Simulation summary

| Formula | Case | Theory | Remark | Hf 4f XPS binding energy difference (solid vs. Fermi level minus gas-phase HfF4 vs. vacuum level) [eV] |
|---|---|---|---|---|
| TiN(001)/HfO2(010)/TiN(001) heterostructure with HfO2 in the monoclinic phase | Hf atom (bonded to 5 O at 2.06 to 2.28 Å, 1 F at 2.10 Å and 1 N at 2.45 Å; bonded to the added F; 2.6 Å into the monoclinic HfO2(010) from the electrode's outer plane) at F on O's site (2.1 Å into the monoclinic HfO2(010) from the electrode's outer plane) in a stack | LAK ΔSCF on r2SCAN geometries | atoms' shifts narrowly missed their lab check; one small model of the interface; the stack has a lower, rebuilt form; includes a wider rearrangement of the stack; atoms move off their sites; a final state screened by an electron from the metal, up to 1 eV under the poorly screened one; the oxide's binding energies are probably too high | -7.91 |